Calculations on P42/nmc tetragonal ZrO2:(Gd,F), Gd on 12.5% of cation sites, F on 6.25% of anion sites (stress-free, one quasi-random Zr28Gd4O60F4 cell) with DFT-PBEsol (remark: not checked against measurements; the tetragonal cell is distorted, and is tetragonal only on average) yield a tr(ε_∞)/3 of 5.29.